Formula	Space group	System	Method	Remark	Result
MgInSnBi	-	(110) film, about 7 Å thick (on the ordered crystal's own axes), with Pb for the outermost In	HSE03	-	WF 4.0 eV
ordered Ga₀.₆Al₀.₄P₀.₆Sb₀.₄	R3m	(112̄0) face, 6.1 Å slab	LDA	doubtful: it includes the strain energy of another functional's geometry	surface energy γ 0.8 J/m^2
niobium molybdenum germanide (Nb₂MoGe₂)	P4/mbm	-	PET-OMat-S (machine-learned potential)	-	polycrystalline shear modulus in the Voigt-Reuss-Hill approximation 88.05 GPa; Young's modulus E in the Hill approximation 227.2 GPa; c11 289.5 GPa; c12 140.0 GPa; c13 132.3 GPa; c33 244.4 GPa
HfZrGa2	C2	neutral Ga vacancy (next to 2 Ga, 5 Hf and 2 Zr), 32-atom cell, from the pure elements	PBEsol	-	energy of formation 3.1 eV
intermetallic FeRh₂Pt	P4/mmm	neutral V_Pt, calculated in a cell of 32 atoms	LDA (VWN)	-	density of states N(E) averaged over approximately E_F ± 0.4 eV 1.168 states/eV per atom; electron spin polarization in an energy window around E_F 5.96 %; cell spin magnetic moment 30.91 μ_B; maximum atom-resolved spin moment 3.077 μ_B
intermetallic NiAl₇	Fm3̄m	neutral V_Ni, calculated in a cell of 64 atoms	LDA	doubtful	density of states N(E) averaged over approximately E_F ± 0.4 eV 0.450 states/eV per atom
cubic Laves phase YCo₂	-	Zr_Y, 1-in-8 replacement	r2SCAN	-	substitution energy E_sub -0.2 eV
copper rhenium cobalt silicide (Cu₂ReCo₃Si₃)	Amm2	-	PBEsol	doubtful: the cell isn't fully relaxed	density of states N(E) averaged over approximately E_F ± 0.4 eV 0.650 states/eV per atom; ΔE_mix vs. P6̄2m ReCoSi and P6̄2m CuCoSi 16.67 meV per atom
intermetallic CoNi₂Cu	P4/mmm	-	PBEsol	-	longitudinal acoustic velocity (polycrystalline average) 6.100 km/s; isotropic aggregate V_S 3.281 km/s; Debye characteristic temperature from elastic data 496.5 K
ordered Ta₀.₅Nb₁.₅C	Pmn2₁	(100) face, 4.6 Å slab	r2SCAN+rVV10	-	WF 3.7 eV
ordered Ga₁.₅Al₀.₅NAs	P3m1	Si_As (next to 1 Al and 3 Ga), 1-in-8 replacement	LDA	doubtful: it includes the strain energy of another functional's geometry	substitution energy E_sub 0.8 eV
ordered Cd₀.₂₅Hg₀.₇₅Se₀.₂₅Te₀.₇₅	Amm2	-	HSE06	-	theoretical gap between the highest occupied and lowest unoccupied levels 0.117 eV
intermetallic LaZnIn	P6₃mc	Sn_In, 1-in-8 replacement	PBEsol	-	density of states N(E) averaged over approximately E_F ± 0.4 eV 0.420 states/eV per atom
C1 Si5	Cmc2₁	-	r2SCAN	-	unit-cell edge length a 3.564 Å; lattice parameter b 9.807 Å; c-axis length 12.23 Å
Ga4AlAs5	Cm	neutral As vacancy (site 3 of 5), 30-atom cell, from the pure elements	optB86b-vdW	doubtful: it includes the strain energy of another functional's geometry	energy of formation 3.1 eV
CuAlTe₂ (copper aluminium ditelluride)	I4̄2d	Mo_Al, 1-in-8 replacement	PBEsol	doubtful	substitution energy E_sub 3.1 eV
ordered Hf₀.₂Ti₀.₈S₂	P3̄m1	-	HISS	-	theoretical width of the largest electronic gap close to E_F 1.173 eV; theoretical gap between the highest occupied and lowest unoccupied levels 1.173 eV
MnFe6Pt2Ni	P4mm	-	PET-OMat-S (machine-learned potential)	-	bulk modulus B_0 164 GPa
intermetallic HfPd₄In₃	I4/mmm	neutral Pd_Hf, calculated in a cell of 32 atoms	OFR2	-	density of states N(E) averaged over approximately E_F ± 0.4 eV 0.360 states/eV per atom
Hf₃N₄ (trihafnium tetranitride)	R3̄m	(112̄0) face, 6.8 Å slab	r2SCAN+D3(BJ)	-	ionisation energy 3.9 eV
barium strontium silicide (BaSrSi)	F4̄3m	neutral V_Sr, 24-site supercell, all Δμ = 0 relative to the elemental phases	N12	doubtful: it includes the strain energy of another functional's geometry	energy of formation 1.7 eV
yttrium copper phosphide (Y₂Cu₂P₃)	P1̄	neutral P_Cu (site 2 of 2), 28-site supercell, all Δμ = 0 relative to the elemental phases	PBEsol	-	energy of formation 2.2 eV
strontium platinum hydride (Sr₂PtH₆)	Cmce	(110) face, 10.3 Å slab	LAK	-	conduction band minimum below the vacuum level 1.7 eV
Hf1 S4 Sb1	-	ultrathin sheet	HSE06	-	WF 5.9 eV
Ba3Ti2MoO9	P-3m1	neutral Ti vacancy, 30-atom cell	r2SCAN-L	-	density of states N(E) averaged over approximately E_F ± 0.4 eV 0.001 states/eV per atom
yttrium manganese palladium silicide (YMnPdSi₂)	-	film with its surfaces parallel to the (100) planes, approximately 8 Å thick, with Cu on the outermost Mn sites	r2SCAN	-	WF 4.2 eV
gold antimonide (Au₃Sb₂)	R3̄m	(112̄0) face, 7.9 Å slab	vdW-DF3-opt1	doubtful: it includes the strain energy of another functional's geometry	surface energy γ 0.9 J/m^2
ordered BaSe₀.₈Te₀.₂	Immm	-	PBEsol	-	hole conductivity effective mass (directional harmonic mean) 0.476 m0; polycrystalline shear modulus in the Voigt-Reuss-Hill approximation 21.56 GPa; Young's modulus E in the Hill approximation 54.41 GPa; polycrystalline Poisson's ratio ν (Hill average) 0.262; longitudinal acoustic velocity (polycrystalline average) 3.603 km/s
Bi1 Sb1 Se6 Sn2	R3	-	r2SCAN+rVV10	-	average volume per atom 29 Å3/atom
CaY3Al8	R3m	Ni substituting for Al (site 3 of 4), 1 in 32	PET-OMat-S (machine-learned potential)	-	substitution energy E_sub -0.1 eV
tantalum aluminum silicide (Ta₄AlSi)	I422	-	r2SCAN	-	unit-cell edge length a 6.252 Å; c-axis length 5.069 Å; mass per unit volume 13.05 g/cm^3; nearest-neighbor distance averaged over all atoms 2.624 Å; shortest interatomic distance 2.535 Å
Pd2Zn3Al2	C2/m	(100) surface, 8.7 Å film	BLYP	-	WF 4.2 eV